DFT results

formula & symmetry & case & theory & calculated smallest valence-to-conduction band gap at the same k-point [eV] \\
\hline
triclinic ordered MgSn0.75Ge0.25As2 & No. 1 & uniaxially strained by -1% along [001] & LC-ωPBE & 5.893 \\